Computed values

Q: What does optB88-vdW//rev-vdW-DF2 give for the reaction Sc(CH3)Cl2* + H* → ScCl2* + CH4* on Al/Sc-terminated Al3Sc(111) (remark: this method puts whole depositions too far uphill)?
A: The ΔE of reaction with adsorbates at infinite separation is 0.07 eV.